DFT results

| formula | space group | method | result |
|---|---|---|---|
| cubic NbCoCu₄ | F-43m | DFT (PBEsol) | density of states N(E) averaged over approximately EF ± 0.2 eV 0.426 states/eV per atom; polycrystalline shear modulus in the Voigt-Reuss-Hill approximation 77.81 GPa; polycrystalline Young's modulus (Hill) 206.5 GPa; elastic modulus C11 322.6 GPa; elastic modulus C12 137.7 GPa; elastic modulus C44 69.32 GPa |
| rhombohedral PdAuCu₂ | R3m | N12 | density of states N(E) averaged over approximately EF ± 0.2 eV 0.373 states/eV per atom; average vF 7.856 10⁵ m/s |